Simulation summary

initially bare α-Al2O3(0001), after adsorbing 2.9 HCl per nm², 1.37 nm² cell by r2SCAN+rVV10 (remark: from a provisional projection) => mean Cl-Al ICOHP (added Cl bonded to 1 Al) -7.79 eV, mean Cl-Al bond order ICOBI (added Cl bonded to 1 Al) 0.92